We ran r2SCAN on a tungsten-for-germanium substitution in rutile germanium dioxide (1 in 16) and found that its substitution energy is 0.51 eV. We ran rev-vdW-DF2 on a lead-for-aluminum substitution (12-fold site) in CaRhAl₅ (P4/mmm) (1 in 20) (remark: doubtful: it includes the strain energy of another functional's geometry) and found that its substitution energy is 0.34 eV. We ran PBEsol on Co substituting for Si in Ir2Si (Pnma) (1 in 8) and found that its substitution energy is 2.32 eV. We ran r2SCAN on an arsenic-for-selenium substitution (site 1 of 8) in TlSbSe₂ (P1) (1 in 16) and found that its substitution energy is 1.48 eV.